Simulation summary

Be3Hg5S6Se2 (space group P3m1)
functional: GGA-PBEsol
calculated band gap: 0.00 eV

LiPbIrH6 (space group F-43m)
functional: SevenNet-0 (machine-learned potential)
remark: doubtful: the cell is unstable against strain in DFT
bulk modulus: 46 GPa

Hf2PbSiO8 (space group Cmm2)
functional: HSE06 hybrid DFT
density: 8.721 g/cm³
mean distance to the nearest neighbour: 1.918 Å
lattice constant a: 6.617 Å
lattice constant b: 6.652 Å
lattice constant c: 6.232 Å
mean distance from the Pb site to its 6 nearest neighbours: 2.148 Å

Fr2KH3 (space group I4/mmm)
functional: LDA+SOC
elastic Debye temperature: 152.2 K

rock-salt MgSe (space group Fm-3m), +3.6% uniaxial strain along [001], other dimensions held
functional: r2SCAN meta-GGA
static dielectric constant: 24.2

Mo2Zn (space group P-3m1)
functional: MS2
calculated band gap: 0.00 eV

IrPd3Cu4 (space group P4/mmm), on the lattice of IrPd3Zn4
functional: BLYP
calculated band gap: 0.00 eV

SrNbOsGa (space group F-43m)
functional: r2SCAN meta-GGA
hole mass (harmonic mean over directions): 0.466 m_e

MgHg2ZnTe4 (space group P-4m2)
functional: GGA-PBEsol
remark: without LO-TO splitting
highest zone-center phonon frequency: 269 cm⁻¹

YScCu2 (space group P4/mmm)
functional: PET-MAD-S 1.6 (machine-learned potential)
bulk modulus: 76 GPa

Mg2CdZnSeS3 (space group Pm)
functional: GGA-PBEsol
mean electronic relative permittivity: 5.311
long-wavelength refractive index (mean over directions): 2.304

AgCu7 (space group P4/mmm)
functional: GFN1-xTB (tight binding)
lowest optical phonon at the zone centre (negative if imaginary): 41.67 cm⁻¹